First-principles data

## Ag at the Σ9 (114)[1-10] symmetric tilt grain boundary in fcc Cu, substituting for Cu, 0.92 solute atoms per nm²
r²SCAN results
remark: a lower structure may exist
d_min(Ag-Cu): 2.60 Å
Bader charge on the silver solute: -0.11 e
change in grain boundary normal expansion with respect to the clean boundary: 0.04 Å